Simulation summary

DFT-HSE06 predicts that SnWS₂Se₂ (Pm) (at 4 GPa) has an electronic density of states near the Fermi level (within about 0.2 eV) of 0.170 states/eV per atom. DFT (LDA) predicts that RuPd5 (C2/m) has an electronic density of states near the Fermi level (within about 0.2 eV) of 1.649 states/eV per atom. DFT-PBEsol gives Co₂Cu₂Ni₃ (Cm) an electronic density of states near the Fermi level (within about 0.2 eV) of 1.157 states/eV per atom, a spin polarization P close to the Fermi level of -70.57 % and a maximum site-projected spin moment of 1.672 μ_B. DFT-r2SCAN predicts that Ta₃Ti₂W₃ (Immm) has an electronic density of states near the Fermi level (within about 0.2 eV) of 0.993 states/eV per atom. r²SCAN+rVV10 gives NiAu2AgIn2 (R3m) an electronic density of states near the Fermi level (within about 0.2 eV) of 0.503 states/eV per atom. DFT-PBEsol gives SrNiGe2 (Cmcm) an electronic density of states near the Fermi level (within about 0.2 eV) of 0.514 states/eV per atom. DFT-PBEsol gives ZnGaSnBi3 (Imm2) (on the lattice of ZnGaSnSb3) an electronic density of states near the Fermi level (within about 0.2 eV) of 0.107 states/eV per atom. rev-vdW-DF2 predicts that CuSb₂Se₆ (C2/m) has an electronic density of states near the Fermi level (within about 0.2 eV) of 0.456 states/eV per atom. DFT-r2SCAN predicts that Hf₆InGaN (P3m1) has an electronic density of states near the Fermi level (within about 0.2 eV) of 0.823 states/eV per atom. DFT-r2SCAN gives YFeGa (P4/nmm) (+2% biaxial strain parallel to (110)) an electronic density of states near the Fermi level (within about 0.2 eV) of 0.580 states/eV per atom, an elastic strain energy of 7.725 meV per atom and a direction-averaged in-plane stress σip (positive for tension) of 3.349 GPa. DFT-PBEsol gives LuZrSi₂ (Amm2) (using the YLuSi₂ cell parameters) an electronic density of states near the Fermi level (within about 0.2 eV) of 0.478 states/eV per atom, a ⟨vF⟩ of 3.697 10⁵ m/s, a G_VRH of 59.07 GPa, a polycrystalline Young's modulus (Hill) of 141.6 GPa, a νH of 0.198 and a polycrystalline P-wave velocity of 4.870 km/s. DFT-r2SCAN gives ZnAuSb (P63mc) (-1.5% biaxial strain in the (0001) plane) an electronic density of states near the Fermi level (within about 0.2 eV) of 0.377 states/eV per atom. TM predicts that Pd₃Cu₃Sn₂ (Pmmm) (using the Ni₃Cu₃Sn₂ cell parameters) has an electronic density of states near the Fermi level (within about 0.2 eV) of 0.363 states/eV per atom. DFT-r2SCAN gives RePd₄Ag (Pmmm) an electronic density of states near the Fermi level (within about 0.2 eV) of 0.644 states/eV per atom. DFT-PBEsol gives La5P4Sb (C2/m) (+1% biaxial strain in the (001) plane, other dimensions held) (remark: doubtful: the average over energy may be far from the value at the Fermi level itself, and can even change the other way) an electronic density of states near the Fermi level (within about 0.2 eV) of 0.161 states/eV per atom. r²SCAN+D3(BJ) gives Bi₃S₄ (R-3m) (-0.8% biaxial strain parallel to (0001)) an electronic density of states near the Fermi level (within about 0.2 eV) of 0.336 states/eV per atom, an elastic strain energy of 1.218 meV per atom and a direction-averaged in-plane stress σip (positive for tension) of -0.749 GPa. DFT-r2SCAN predicts that CoRu₈ (I4/mmm) (using the CoNi₈ cell parameters) has an electronic density of states near the Fermi level (within about 0.2 eV) of 0.764 states/eV per atom. MS-PBEl gives Ti₂InN MAX phase (-1.5% biaxial strain parallel to (0001)) an electronic density of states near the Fermi level (within about 0.2 eV) of 0.436 states/eV per atom, an elastic strain energy of 5.262 meV per atom and a direction-averaged in-plane stress σip (positive for tension) of -4.284 GPa. DFT-PBEsol predicts that Mg₄GaPb₅ (P4/mmm) (using the Mg₄GaSn₅ cell parameters) has an electronic density of states near the Fermi level (within about 0.2 eV) of 0.391 states/eV per atom. r²SCAN-L gives BaLaFeTaO₆ (I-4) (uniaxial strain ∥ [100]: -2.4%) an electronic density of states near the Fermi level (within about 0.2 eV) of 0.115 states/eV per atom, a spin polarization P close to the Fermi level of -100 % and a maximum site-projected spin moment of 3.550 μ_B. DFT-r2SCAN gives Au₃Li₄ (Immm) an electronic density of states near the Fermi level (within about 0.2 eV) of 0.257 states/eV per atom. DFT-r2SCAN gives A15 Mo₃Pt (-1% biaxial strain parallel to (001)) an electronic density of states near the Fermi level (within about 0.2 eV) of 0.997 states/eV per atom, an elastic strain energy of 5.584 meV per atom and a direction-averaged in-plane stress σip (positive for tension) of -5.881 GPa. TM gives Mo₂TiTe₆ (C2/m) an electronic density of states near the Fermi level (within about 0.2 eV) of 0.402 states/eV per atom. TASK gives WPd₂Ag (P4/mmm) (at 16 GPa) an electronic density of states near the Fermi level (within about 0.2 eV) of 0.782 states/eV per atom and a ⟨vF⟩ of 4.517 10⁵ m/s.